DFT results

compound; space group; functional; N(E) within ~0.2 eV of EF [states/eV per atom]; average electron speed at the Fermi level [10⁵ m/s]; spin polarisation in the vicinity of the Fermi level [%]; max. atomic spin moment ms [μB]; intraband plasma frequency ωp (isotropic average) [eV]; ħω_p,ab [eV]; experiment
L10 NiFe; P4/mmm; DFT (PBEsol); 0.608; 4.801; -39.83; 2.613; 6.508; 6.575; Fe0.5Ni0.5 (alloy, Fm-3m): ordered moment = 2.54 μB (single crystal, for Fe, 300 K, disordered, neutron scattering)